Computed values

Within r²SCAN+rVV10, a film of Be (0001) on MgF$_2$ (100) (remark: this method failed a lab check: a work of adhesion's change between two substrates) is found to have a work of separation of 0.20 J/m², a work of adhesion (at most twice the metal's surface energy) of 0.20 J/m² and a contact angle of 154 degrees.